Simulation summary

V_O in a-In-Zn-O (In:Zn = 2:1), mean across sites / HSE06 (relaxed in HSE06) + transition-state theory with r²SCAN prefactors (remark: a learned potential made the glass; not checked against measurements) / log10 of the lowest-barrier hop's rate per second (charge +2, the vacancy moves, at 100 °C) 4.1 / log10 of the lowest-barrier hop's rate per second (charge +2, the vacancy moves, at 250 °C) 6.6
O vacancy holding one H in amorphous Sn-Zn oxide (Sn:Zn = 1:1), mean across sites / r²SCAN + transition-state theory (remark: a learned potential made the glass; not checked against measurements; only 4 of 12 sites gave a value) / log10 of the lowest-barrier hop's rate per second (charge +1, H moves among the metals, at 100 °C) -1.1 / log10 of the lowest-barrier hop's rate per second (charge +1, H moves among the metals, at 250 °C) 2.9 / log10 of the lowest-barrier hop's rate per second (charge +1, H moves among the metals, at 400 °C) 5.1
O vacancy in amorphous In-Ga-Sn-Zn oxide (In:Ga:Sn:Zn = 2:1:1:2), mean across sites / DD-PBE0 + transition-state theory with r²SCAN prefactors (remark: a learned potential made the glass; not checked against measurements; only 11 of 24 sites gave a value; in r2SCAN it would probably ionise first at most sites; a larger cell would probably lower r2SCAN's barrier at most sites) / log10 of the lowest-barrier hop's rate per second (charge 0, the vacancy moves, at 100 °C) -12.9 / log10 of the lowest-barrier hop's rate per second (charge 0, the vacancy moves, at 250 °C) -5.2 / log10 of the lowest-barrier hop's rate per second (charge 0, the vacancy moves, at 400 °C) -1.0
Cl on O's site in amorphous In-Ga-Zn oxide (In:Ga:Zn = 2:1:1), mean over sites / HSE06 (relaxed in HSE06) + transition-state theory with r²SCAN prefactors (remark: a learned potential made the glass; not checked against measurements; a lower hop is often missed; one hop doesn't show how mobile it is) / log10 of the lowest-barrier hop's rate per second (charge +1, Cl moves to another place, at 100 °C) -10.7 / log10 of the lowest-barrier hop's rate per second (charge +1, Cl moves to another place, at 250 °C) -3.9 / log10 of the lowest-barrier hop's rate per second (charge +1, Cl moves to another place, at 400 °C) -0.2
an O vacancy holding one H in amorphous In-Al oxide (In:Al = 2:1), mean over sites / DD-PBE0 + transition-state theory with r²SCAN prefactors (remark: a learned potential made the glass; not checked against measurements; in r2SCAN it would probably ionise first at some sites) / log10 of the lowest-barrier hop's rate per second (charge +1, H moves among the metals, at 100 °C) -3.2 / log10 of the lowest-barrier hop's rate per second (charge +1, H moves among the metals, at 250 °C) 1.5 / log10 of the lowest-barrier hop's rate per second (charge +1, H moves among the metals, at 400 °C) 4.1
an interstitial H2 molecule in amorphous Ga2O3, mean over sites beside voids / r²SCAN + transition-state theory (remark: a learned potential made the glass; not checked against measurements) / log10 of the lowest-barrier hop's rate per second (charge 0, from H2 to one H on metal and a hydroxyl, at 100 °C) 0.4
H_i defect in amorphous In-Mg oxide, cation ratio In:Mg = 5:1, mean across sites / HISS + transition-state theory with r²SCAN prefactors (remark: a learned potential made the glass; not checked against measurements; in r2SCAN it would probably ionise first at some sites; leaves out hops that are too fast for the theory, which lowers the mean) / log10 of the lowest-barrier hop's rate per second (charge -1, H moves among the metals, at 100 °C) 2.4 / log10 of the lowest-barrier hop's rate per second (charge -1, H moves among the metals, at 250 °C) 5.2 / log10 of the lowest-barrier hop's rate per second (charge -1, H moves among the metals, at 400 °C) 6.9
an interstitial H2 molecule in amorphous In2O3, mean over sites beside voids / HSE06 (relaxed in HSE06) + transition-state theory with r²SCAN prefactors (remark: a learned potential made the glass; not checked against measurements) / log10 of the lowest-barrier hop's rate per second (charge 0, H2 moves to another place, at 100 °C) 3.0 / log10 of the lowest-barrier hop's rate per second (charge 0, H2 moves to another place, at 250 °C) 5.7 / log10 of the lowest-barrier hop's rate per second (charge 0, H2 moves to another place, at 400 °C) 7.2
interstitial molecular H2 in amorphous gallium zinc oxide (Ga:Zn = 2:1), void-adjacent site average / DD-PBE0 + transition-state theory with r²SCAN prefactors (remark: a learned potential made the glass; not checked against measurements) / log10 of the lowest-barrier hop's rate per second (charge 0, from H2 to one H on metal and a hydroxyl, at 100 °C) 1.7
substitutional hydrogen on an oxygen site, H_O, in amorphous indium gallium zinc oxide (In:Ga:Zn = 3:1:2), mean across sites / HISS + transition-state theory with r²SCAN prefactors (remark: a learned potential made the glass; not checked against measurements; in r2SCAN it would probably ionise first at some sites) / log10 of the lowest-barrier hop's rate per second (charge +1, from H on metal to a hydroxyl, at 250 °C) -0.1
O_i defect in amorphous In-Zn oxide, cation ratio In:Zn = 1:2, mean across sites / DD-PBE0 + transition-state theory with r²SCAN prefactors (remark: a learned potential made the glass; not checked against measurements; it may sooner change its charge at some sites; a lower hop is often missed) / log10 of the lowest-barrier hop's rate per second (charge -2, the spare oxide ion moves on, at 100 °C) 2.4 / log10 of the lowest-barrier hop's rate per second (charge -2, the spare oxide ion moves on, at 250 °C) 5.5 / log10 of the lowest-barrier hop's rate per second (charge -2, the spare oxide ion moves on, at 400 °C) 7.2
H interstitial in amorphous In-Ga-Sn-O (In:Ga:Sn = 1:1:1), mean across sites / r²SCAN + transition-state theory (remark: a learned potential made the glass; not checked against measurements) / log10 of the lowest-barrier hop's rate per second (charge +1, the proton moves to another O, at 100 °C) 3.8 / log10 of the lowest-barrier hop's rate per second (charge +1, the proton moves to another O, at 250 °C) 6.4 / log10 of the lowest-barrier hop's rate per second (charge +1, the proton moves to another O, at 400 °C) 7.9